Computed values

Pb₃HgSn₂S₆ (C2/m)
functional: SevenNet-l3i5 (machine-learned potential)
compression modulus: 20 GPa

YCdCu (I4mm)
functional: GGA-PBEsol
compression modulus: 75 GPa

CrB-type ZrSi
functional: PET-OMAD-S (machine-learned potential)
compression modulus: 133 GPa

Ni₄NbWAl₆ (C2/m)
functional: HSE
compression modulus: 166 GPa

HfRuGa₅ (P4/mmm)
functional: GGA-PBEsol
compression modulus: 122 GPa

BaMgTl₃ (I4̄m2)
functional: GGA-PBEsol
compression modulus: 34 GPa

AgCuAl₃ (I4mm)
functional: EAM (force field)
compression modulus: 102 GPa

Cd₂BeZnS₂Se₂ (Pm)
functional: GGA-PBEsol
compression modulus: 65 GPa